At the r2SCAN level, Sr2NiZn2As3 (space group P63/mmc) shows a degree of spin polarization of the current of -11 %.

At the r2SCAN level, monoclinic Ba6Ag3Zn intermetallic (space group P21/m, no. 11) shows a principal component of the electric field gradient at the zinc site of -2.17 ×10²¹ V/m², a Zn quadrupolar asymmetry parameter η_Q of 0.22, a magnitude of the Zn quadrupole coupling constant of 6.40 MHz and a maximum zinc nuclear quadrupole resonance (NQR) frequency of 1.90 MHz.

At the r2SCAN level, tetragonal strontium silver silicide (SrAgSi) (space group I-4m2, no. 119) (remark: metallic, and in good metals electrons carry most of the heat) shows a κ_el at room temperature from the Wiedemann–Franz relation of 5.1 W/(m K), a B/G of 2.73, a longitudinal elastic wave velocity (v_l) of 4.03 km s⁻¹, a v_t of 2.00 km s⁻¹, an average sound speed v_avg of 2.25 km s⁻¹, a θ_D of 228 K and a minimum phonon thermal conductivity of 0.52 W/(m K).

At the r2SCAN level, monoclinic strontium lutetium tantalum oxide (Sr2LuTaO6) (space group P21/c, no. 14) shows an effective mass of electrons at an angle of 4° to the normal of the ab plane of 0.80 m_e, a m_e*[010] of 0.95 m_e and a m_e* at 4° from a of 1.0 m_e.

At the r2SCAN level, orthorhombic BaIn5 intermetallic (space group Cmmm, no. 65) shows an imaginary part of the dielectric constant due to interband transitions at 0.5 eV of 107, an imaginary part of the dielectric constant due to interband transitions at 0.75 eV of 71, an imaginary part of the dielectric constant due to interband transitions at 1 eV of 60, an imaginary part of the dielectric constant due to interband transitions at 1.25 eV of 47, an imaginary part of the dielectric constant due to interband transitions at 1.5 eV of 48 and an imaginary part of the dielectric constant due to interband transitions at 2 eV of 20.

At the r2SCAN+U level, LaAcCr2O8 (space group I-4m2) shows an abs(m_spin) on Cr (SOC) of 0.76 μ_B.

At the r2SCAN+U shifted to the HSE06 gap level, Ca2NbVO6 (space group P21/c) shows a calculated blueshift of the absorption onset from the bandgap of 0.34 eV, a lowest photon energy with direct absorption coefficient α_dir ≥ 10 μm⁻¹ of 2.77 eV, a linear absorption coefficient (direct transitions, 589 nm) of 0.00 per μm and a η_max of an ideal 0.5 μm thick solar cell (direct transitions only) of 8.1 %.

According to r2SCAN+rVV10, monoclinic strontium gold bismuth antimonide (Sr4AuBi2Sb2) (space group C2/m, no. 12) has a B_0 of 35 GPa.

According to r2SCAN, orthorhombic La2Cu4Zn5 intermetallic (space group Fmmm, no. 69) has a ΔH_f of -0.28 eV per atom.

At the HSE06 level, C31H16BF13N2 (space group P1) shows a calculated electronic band gap of 2.04 eV.

At the r2SCAN shifted to the HSE06 gap level, hexagonal CuTb3SiSe7 (space group P63, no. 173) (remark: 4f levels left out) shows a calculated blueshift of the absorption onset from the bandgap of 0.50 eV, a lowest photon energy with direct absorption coefficient α_dir ≥ 10 μm⁻¹ of 3.31 eV, a linear absorption coefficient (direct transitions, 589 nm) of 0.00 per μm and a η_max of an ideal 0.5 μm thick solar cell (direct transitions only) of 6.0 %.

At the r2SCAN level, hexagonal Pd6In2Bi intermetallic (space group P-62m, no. 189) shows a real dielectric function ε_1(633 nm) of -5.8 and an imaginary relative permittivity (2nk) at 633 nm of 18.